## GeSi4C4Sn in I-4, tetragonal
DFT-r2SCAN results
lowest optical phonon at the zone centre (negative if imaginary): 178.8 cm⁻¹
mean lattice thermal conductivity at 300 K: 77.92 W/(m K)
lattice thermal conductivity across the c axis at 300 K: 78.40 W/(m K)
lattice thermal conductivity along the c axis at 300 K: 76.97 W/(m K)
mean lattice thermal conductivity at 300 K with a single isotope of each element: 87.38 W/(m K)

## ScAl3N4 in Amm2
DFT (LDA) results
volume: 11 Å³ per atom

## CuSn in P6/mmm, hexagonal
DFT-PBEsol results
density of states within about 0.2 eV of the Fermi level: 0.395 states/eV per atom
energy relative to the P63/mmc structure: 98.95 meV/atom

## CrNb2 in I4/mcm, tetragonal
DFT-PBEsol results
elastic constant C33: 213.8 GPa
elastic constant C44: 24.70 GPa
Poisson's ratio (Hill average): 0.425
longitudinal speed of sound in a polycrystal: 5.277 km/s
transverse speed of sound in a polycrystal: 1.901 km/s
elastic Debye temperature: 255.1 K